Relaxed structures from a DFT study of Ga on Al's site near the interface of Al2O3 on Al0.25Ga0.75N(0001)

They can include metastable forms and reference structures, such as a clean host or a free molecule. Learned potentials proposed many of the starting structures, and made any amorphous part.

A periodic cell (Al141Ga113H8N150O158), relaxed in HSE06:
570
Lattice="11.037 11.47 0 -11.92 11.47 0 -0.3357 -0.4538 23.5157" pbc="T T T"
N -8.431 12.354 0.025
N 3.044 12.356 0.02
N 5.131 14.648 0.048
N 2.524 3.996 0.125
N -0.532 4.793 0.121
N -3.64 5.493 0.074
N 0.796 10.091 0.071
N -6.348 14.648 0.051
N 2.084 15.469 0.124
N -0.973 16.265 0.119
N -4.083 16.961 0.077
N 0.358 21.561 0.07
N 0.353 1.681 0.207
N 4.704 6.287 0.214
N -4.562 8.593 0.192
N 6.913 8.586 0.197
N -0.089 13.153 0.208
N -3.2 13.867 0.162
N 8.279 13.865 0.155
N 4.265 17.76 0.211
N 1.729 7.081 0.287
N -1.443 7.843 0.332
N -7.534 9.329 0.259
N 3.94 9.329 0.259
N -2.368 10.922 0.334
N 9.11 10.92 0.329
N -5.389 11.633 0.327
N 6.089 11.63 0.322
N 1.29 18.552 0.287
N -1.883 19.314 0.329
Al -6.75 12.928 0.736
Al 4.727 12.927 0.73
Ga -9.741 13.647 0.73
Ga 1.737 13.65 0.728
Ga -4.577 15.187 0.694
Ga 6.903 15.186 0.689
Ga -1.007 3.004 0.755
Ga 1.217 5.253 0.809
Ga -1.912 5.999 0.812
Ga -4.944 6.763 0.784
Ga -8.916 10.623 0.766
Ga 2.561 10.625 0.764
Ga -0.527 11.34 0.813
Ga -1.448 14.477 0.756
Ga -7.606 15.931 0.774
Ga 3.875 15.933 0.771
Ga 0.776 16.725 0.808
Ga -2.354 17.47 0.81
Ga -5.388 18.229 0.788
Ga -0.969 22.808 0.81
Al 3.481 7.573 0.853
Ga 0.35 8.352 0.857
Ga -2.816 9.093 0.903
Ga 8.66 9.091 0.9
Al -5.818 9.835 0.867
Al 5.659 9.833 0.865
Al -3.641 12.188 0.888
Al 7.837 12.186 0.883
Al 3.041 19.043 0.852
Ga -0.091 19.822 0.857
N -0.97 2.969 2.709
N 4.308 4.489 2.733
N -4.962 6.798 2.74
N 6.515 6.797 2.743
N 3.392 7.56 2.74
N -8.933 10.668 2.726
N 2.544 10.669 2.725
N -6.755 12.863 2.68
N 4.723 12.863 2.675
N -9.773 13.638 2.705
N 1.706 13.64 2.704
N -1.411 14.441 2.71
N -4.529 15.195 2.694
N 6.95 15.195 2.69
N 3.867 15.96 2.731
N 2.951 19.031 2.739
N 1.233 5.302 2.762
N -1.873 6.013 2.767
N 0.387 8.307 2.798
N -2.76 9.09 2.82
N 8.718 9.09 2.818
N -5.825 9.89 2.753
N 5.653 9.89 2.752
N -0.536 11.371 2.756
N 10.942 11.37 2.754
N -3.685 12.152 2.766
N 7.794 12.152 2.762
N 0.792 16.773 2.762
N -2.315 17.483 2.766
N -0.055 19.777 2.798
Ga 2.542 3.975 3.348
Ga 3.861 9.366 3.35
Al -5.424 11.653 3.342
Al 6.055 11.652 3.339
Al -8.483 12.401 3.34
Al 2.995 12.401 3.338
Ga -6.288 14.663 3.324
Ga 5.191 14.663 3.32
Ga 2.102 15.446 3.346
Ga 0.358 1.697 3.356
Ga -0.536 4.746 3.382
Ga -3.653 5.502 3.358
Ga 4.745 6.282 3.356
Al 1.675 7.044 3.377
Ga -1.416 7.805 3.384
Ga -4.532 8.578 3.408
Ga 6.946 8.578 3.406
Ga -7.617 9.366 3.35
Ga 0.803 10.116 3.4
Ga -2.321 10.889 3.395
Ga 9.157 10.888 3.393
Ga -0.082 13.169 3.356
Ga -3.191 13.946 3.356
Ga 8.287 13.945 3.354
Ga -0.977 16.218 3.382
Ga -4.094 16.972 3.36
Ga 4.305 17.753 3.354
Al 1.234 18.514 3.377
Ga -1.858 19.276 3.384
Ga 0.361 21.586 3.4
N -5.402 11.649 5.243
N 6.076 11.648 5.241
N 0.309 1.721 5.314
N -2.699 2.475 5.314
N 2.54 3.976 5.301
N -0.555 4.706 5.342
N -3.671 5.543 5.313
N -6.688 6.314 5.312
N 4.79 6.314 5.314
N 1.661 7.035 5.277
N -1.447 7.838 5.335
N -7.643 9.387 5.302
N 3.836 9.387 5.301
N -10.657 10.127 5.346
N 0.822 10.127 5.346
N -2.309 10.839 5.348
N 9.169 10.838 5.347
N -8.519 12.367 5.258
N 2.959 12.367 5.256
N -0.132 13.192 5.315
N -3.14 13.946 5.316
N -6.279 14.684 5.283
N 5.199 14.684 5.279
N 2.099 15.446 5.299
N -0.996 16.177 5.343
N -4.112 17.014 5.314
N 1.22 18.505 5.276
N -1.888 19.308 5.335
N -4.494 8.562 5.358
N 6.985 8.562 5.358
Ga 2.093 2.192 5.945
Al -0.978 2.957 5.945
Ga -4.067 3.733 5.915
Ga 4.316 4.506 5.891
Ga 1.219 5.253 5.95
Ga -1.877 6.025 5.92
Al -4.952 6.805 5.909
Al 6.527 6.805 5.91
Ga -8.053 7.582 5.915
Ga 3.426 7.582 5.915
Ga 0.344 8.327 5.936
Al -2.747 9.085 5.931
Al 8.731 9.085 5.931
Ga -5.85 9.868 5.913
Ga 5.629 9.868 5.913
Al -8.931 10.632 5.925
Al 2.548 10.632 5.924
Ga 7.841 12.15 5.923
Ga -3.637 12.15 5.925
Ga -6.748 12.899 5.901
Ga 4.731 12.899 5.899
Ga 1.652 13.663 5.945
Al -1.419 14.428 5.947
Ga -4.508 15.203 5.918
Ga 3.875 15.976 5.889
Ga 0.778 16.724 5.95
Ga -2.319 17.496 5.922
Ga -0.098 19.797 5.937
Ga -0.093 -0.081 5.962
Ga -0.534 11.389 5.962
N 4.269 4.497 7.833
N -4.946 6.808 7.797
N 6.533 6.808 7.798
N -2.726 9.1 7.827
N 8.752 9.1 7.828
N -8.913 10.609 7.826
N 2.566 10.609 7.825
N 3.827 15.967 7.831
N -0.059 -0.05 7.92
N 2.057 2.229 7.924
N -0.981 2.906 7.857
N -4.042 3.701 7.869
N 1.25 5.227 7.927
N -1.861 6.013 7.862
N -8.047 7.624 7.869
N 3.432 7.624 7.869
N 0.348 8.317 7.886
N -5.894 9.878 7.861
N 5.585 9.878 7.861
N -0.5 11.421 7.92
N -3.637 12.177 7.884
N 7.842 12.177 7.883
N -6.762 12.917 7.853
N 4.717 12.917 7.851
N 1.616 13.699 7.923
N -1.422 14.377 7.858
N -4.483 15.172 7.871
N 0.809 16.698 7.927
N -2.303 17.483 7.864
N -0.094 19.787 7.887
Ga -6.721 6.3 8.412
Ga 4.758 6.3 8.413
Ga -4.518 8.619 8.436
Ga 6.961 8.619 8.437
Ga -6.294 14.707 8.438
Ga 5.184 14.707 8.436
Al 0.329 1.691 8.541
Al -2.73 2.45 8.456
Al 2.571 3.971 8.478
Ga -0.572 4.719 8.502
Ga -3.638 5.524 8.464
Ga 1.679 7.054 8.505
Ga -1.421 7.794 8.502
Al -7.623 9.38 8.467
Al 3.856 9.38 8.466
Ga -10.67 10.096 8.535
Ga 0.809 10.096 8.534
Ga -2.284 10.888 8.498
Ga 9.194 10.887 8.499
Ga -5.42 11.664 8.5
Ga 6.059 11.664 8.498
Ga -8.525 12.393 8.509
Ga 2.953 12.393 8.507
Al -0.112 13.161 8.541
Al -3.172 13.921 8.458
Al 2.13 15.442 8.477
Ga -1.014 16.19 8.504
Ga -4.079 16.995 8.467
Ga 1.237 18.525 8.506
Ga -1.863 19.265 8.505
N -2.701 2.473 10.339
N -6.709 6.281 10.332
N 4.771 6.281 10.334
N -3.143 13.943 10.341
N 2.653 3.982 10.389
N -3.667 5.539 10.413
N -4.539 8.701 10.37
N 6.94 8.7 10.372
N -7.624 9.417 10.364
N 3.855 9.416 10.363
N -2.262 10.886 10.446
N 9.216 10.886 10.447
N -6.316 14.742 10.374
N 5.162 14.743 10.372
N 2.211 15.453 10.389
N -4.108 17.009 10.417
N 0.304 1.684 10.493
N -0.602 4.7 10.473
N 1.695 7.03 10.48
N -1.415 7.761 10.45
N -10.627 10.046 10.502
N 0.852 10.046 10.5
N -5.458 11.679 10.462
N 6.02 11.679 10.461
N -8.552 12.364 10.479
N 2.926 12.364 10.477
N -0.138 13.154 10.493
N -1.044 16.171 10.475
N 1.253 18.501 10.481
N -1.858 19.232 10.453
Ga -4.073 3.718 10.911
Ga 1.235 5.202 10.887
Ga -4.515 15.188 10.915
Ga 0.793 16.672 10.889
Al -1.021 2.935 11.039
Al 4.384 4.564 10.983
Ga -4.974 6.869 10.955
Ga 6.506 6.869 10.96
Ga -7.982 7.6 10.968
Ga 3.497 7.599 10.968
Ga -2.73 9.109 10.996
Ga 8.748 9.11 11
Al -5.884 9.91 10.984
Al 5.595 9.91 10.982
Ga -6.796 12.986 11.025
Ga 4.682 12.986 11.022
Al -1.462 14.405 11.04
Al 3.942 16.034 10.982
Ga 2.085 2.232 11.064
Ga 0.341 8.257 11.141
Al -8.924 10.604 11.108
Al 2.554 10.604 11.106
Ga -3.637 12.161 11.053
Ga 7.841 12.161 11.052
Ga 1.644 13.703 11.062
Ga -0.101 19.727 11.144
Ga -1.94 6.012 11.167
Ga -11.978 11.289 11.181
Ga -0.499 11.288 11.18
Ga -2.381 17.483 11.172
H -3.598 12.19 12.593
H 7.877 12.191 12.592
O 1.156 4.992 12.717
O -4.87 7.351 12.72
O 6.611 7.353 12.725
O -6.143 9.909 12.724
O 5.338 9.907 12.723
O -4.584 14.838 12.748
O 6.895 14.841 12.743
O -7.18 16.233 12.749
O 4.295 16.234 12.749
O 0.711 16.462 12.719
O -7.595 7.484 12.77
O 3.886 7.481 12.769
O -2.401 8.961 12.819
O -7.181 13.494 12.844
O 4.298 13.496 12.84
O -2.843 20.435 12.823
O -1.073 2.979 12.865
O -8.883 10.79 12.905
O 2.595 10.789 12.903
O -1.514 14.45 12.866
O 1.878 2.43 12.987
O -2.47 6.114 13.003
O 0.24 7.877 13.045
O -0.235 10.729 12.987
O 1.437 13.902 12.985
O -2.911 17.587 13.008
O -0.203 19.347 13.048
O -0.679 22.202 12.989
Al -3.312 7.649 13.553
Al -6.227 14.854 13.625
Al 5.252 14.856 13.62
Al -3.752 19.123 13.56
Al -2.724 2.851 13.746
Al 0.511 3.564 13.664
Al -6.148 8.296 13.689
Al 5.331 8.294 13.69
Al -3.162 14.323 13.746
Al 0.071 15.032 13.664
Al 3.999 6.041 13.794
Al 0.838 6.373 13.781
Al -7.309 10.736 13.83
Al 4.169 10.732 13.825
Al 3.557 17.514 13.794
Al 0.396 17.843 13.784
Al -0.896 9.197 13.94
Al -1.338 20.67 13.944
Al -8.593 13.633 13.981
Al 2.887 13.634 13.977
Al -10.333 11.157 14.188
Al 1.143 11.157 14.188
O -0.363 5.357 14.594
O 2.414 6.173 14.643
O -3.224 12.753 14.62
O 8.257 12.75 14.621
O -0.805 16.832 14.6
O 1.974 17.639 14.645
O -4.503 8.562 14.749
Al -2.143 5.707 14.791
O 6.974 8.566 14.757
O -6.368 11.871 14.813
O 5.105 11.869 14.807
O -7.767 15 14.843
O 3.718 14.993 14.845
Al -2.585 17.18 14.799
O -6.367 6.783 14.909
O 5.11 6.781 14.911
O -7.224 9.308 14.863
O 4.25 9.305 14.859
O -2.448 3.957 15.047
O -1.88 7.602 14.985
O -8.811 12.158 14.991
O 2.66 12.162 14.987
O -2.897 15.43 15.046
O -2.33 19.075 14.994
O 0.448 0.8 15.068
O 0.753 9.652 15.125
O -1.992 10.196 15.11
O 9.485 10.198 15.119
O 0.002 12.272 15.063
O -5.226 14.383 15.083
O 6.263 14.383 15.071
O 0.315 21.121 15.121
Al -1.748 11.919 15.257
Al 9.734 11.921 15.261
O 0.843 3.353 15.397
Al -4.867 12.556 15.432
Al 6.606 12.556 15.423
O 0.399 14.823 15.398
O -3.952 5.852 15.529
O -4.396 17.326 15.543
Al -3.46 9.54 15.834
Al 8.013 9.55 15.842
Al -4.96 7.24 16.002
Al 6.513 7.244 16.006
Al -3.972 4.139 16.177
Al -4.416 15.61 16.183
Al -0.117 4.741 16.325
Al 4.069 12.224 16.343
Al -0.557 16.212 16.328
Al 2.358 6.347 16.413
O -4.196 11.008 16.401
O 7.273 11.018 16.409
Al -7.396 12.221 16.352
Al 1.924 17.812 16.416
Al 4.027 9.031 16.547
Al 0.558 1.932 16.558
Al -7.438 9.026 16.552
Al 0.109 13.401 16.555
Al -7.564 15.33 16.585
Al 3.916 15.323 16.588
O -8.952 8.095 16.724
O 2.515 8.099 16.726
O -1.16 1.285 16.784
O -1.729 5.69 16.815
Al 0.991 9.11 16.773
O -1.608 12.756 16.777
O -2.169 17.161 16.817
Al 0.564 20.574 16.765
O 0.743 6.142 16.864
Al -1.829 7.47 16.906
O 0.311 17.605 16.871
Al -2.276 18.942 16.918
O -3.486 8.173 16.975
O -5.758 12.799 17.032
O 5.706 12.819 17.015
O -3.933 19.656 16.991
O -8.091 13.734 17.132
O 3.372 13.732 17.134
O -6.161 7.944 17.221
O 5.307 7.951 17.222
O -5.988 15.883 17.235
O 5.495 15.88 17.229
O 3.266 5.111 17.282
O -0.67 8.776 17.302
O -7.519 10.657 17.296
O 3.928 10.662 17.284
O 2.836 16.579 17.287
O -1.095 20.236 17.294
O -0.199 3.414 17.553
O -0.646 14.883 17.554
O -2.984 3.705 17.663
O -3.425 15.172 17.665
Al -4.748 11.748 17.925
Al 6.715 11.786 17.924
Al -1.863 2.389 17.951
O -10.394 12.801 17.995
O 1.062 12.797 17.998
Al -2.306 13.854 17.952
O -9.909 9.798 18.361
O 1.562 9.803 18.369
Al -2.4 5.246 18.557
O -3.429 12.571 18.648
O 8.047 12.581 18.65
Al -2.839 16.71 18.561
Al -8.654 13.703 18.808
Al 2.817 13.705 18.812
O -1.757 7.111 18.859
Al -6.411 7.582 18.943
Al 5.036 7.563 18.934
O -2.192 18.574 18.859
Al -1.202 9.21 18.974
Al -1.586 20.701 18.961
O -5.574 10.703 19.087
O 5.856 10.748 19.058
Al -10.371 11.39 19.101
Al 1.073 11.387 19.104
Al -6.035 16.008 19.056
Al 5.446 16.013 19.051
O 2.104 3.589 19.217
Al 2.914 5.217 19.247
O -2.797 10.015 19.223
O 8.751 10.049 19.17
Al -7.391 10.566 19.214
Al 4.054 10.568 19.205
O -0.639 10.923 19.184
O 1.661 15.062 19.216
Al 2.486 16.688 19.245
O -1.044 22.414 19.19
Al 0.275 3.369 19.338
O 4.63 5.903 19.299
O -7.736 8.729 19.264
O 3.73 8.726 19.262
Al -0.166 14.832 19.338
O 4.207 17.389 19.301
O 1.674 6.561 19.361
O 1.244 18.03 19.36
O -0.924 2.069 19.481
O -0.839 4.843 19.496
Al 1.931 8.364 19.533
O -8.519 11.992 19.467
O 2.938 11.997 19.472
O -1.367 13.532 19.483
O -7.135 14.654 19.536
O 4.34 14.664 19.531
O -1.279 16.307 19.504
Al 1.507 19.832 19.531
O -3.953 5.115 19.577
Ga 7.12 9.56 19.64
Al -2.078 11.862 19.57
Al 9.415 11.867 19.561
O -4.393 16.573 19.581
Al -0.194 6.572 19.697
Al -4.373 9.603 19.733
Al -0.628 18.039 19.694
O 6.471 7.917 19.817
O -4.992 8.014 19.815
O 0.107 8.426 19.959
O -0.317 19.894 19.957
O -10.325 11.119 21.027
O 1.131 11.123 21.024
O 0.541 3.53 21.221
O 3.034 5.035 21.18
O -7.496 10.527 21.194
O 3.963 10.525 21.187
O -5.213 13.473 21.234
O 6.265 13.475 21.227
O 0.101 14.995 21.222
O 2.6 16.505 21.176
O -2.639 11.995 21.296
O 8.838 11.988 21.285
O -9.432 8.583 21.35
O 2.035 8.585 21.35
O -8.521 13.667 21.435
O 2.958 13.67 21.432
Al -6.704 14.323 21.422
Al 4.775 14.325 21.421
O -6.139 16.148 21.428
O 5.343 16.147 21.428
O -2.551 3.762 21.482
Al -3.897 5.04 21.518
O -0.677 6.283 21.46
O 7.234 9.642 21.513
O -4.251 9.671 21.503
O -2.991 15.231 21.485
Al -4.338 16.507 21.518
O -1.11 17.756 21.459
O -3.471 6.839 21.612
O -6.663 7.554 21.605
O 4.804 7.553 21.613
O -1.464 9.194 21.633
Al 0.465 9.518 21.636
Al -8.737 11.841 21.562
Al 2.73 11.843 21.552
O -3.906 18.3 21.617
O -1.897 20.665 21.625
Al 0.034 20.988 21.636
Al -0.895 4.461 21.72
Al -1.334 15.933 21.715
Al 2.233 3.55 21.757
Al -4.863 7.989 21.762
Al 6.613 7.973 21.767
Al -3.597 13.506 21.782
Al 7.882 13.502 21.774
Al 1.793 15.023 21.754
Al 4.455 5.807 21.862
Al -7.812 8.92 21.908
Al 3.657 8.92 21.908
Al 4.02 17.279 21.859
Al -1.861 7.456 22.022
Al -2.739 10.392 22.031
Al 8.738 10.385 22.024
Al -2.298 18.928 22.017
H 0.012 1.205 22.704
H -0.431 12.677 22.705
H 1.364 6.651 22.784
H -5.696 11.16 22.819
H 5.783 11.154 22.814
H 0.924 18.122 22.784
